DFT results

CH<sub>2</sub>NCH on the Hf/N-terminated (100) surface of HfN was studied in rev-vdW-DF2 (remark: the program warned about an electronic state), where its shortest bond from adsorbate C to surface Hf equals 2.34 Å, its shortest bond from adsorbate N to surface Hf equals 2.28 Å, its longest C-H bond length within the adsorbate equals 1.12 Å and its longest C-N bond length within the adsorbate equals 1.44 Å. Within r2SCAN+rVV10, (2,4-dimethylpentadienyl)(ethylcyclopentadienyl)ruthenium adsorbed on hydroxylated monoclinic HfO2(-111), with 2.3 terminal OH and 2.3 bridging OH per nm² (molecular adsorption, coverage 0.76 nm⁻²) is found to have a shortest bond from adsorbate C to surface Hf of 2.84 Å and a largest change in Ru-C bond length on adsorption of 0.027 Å.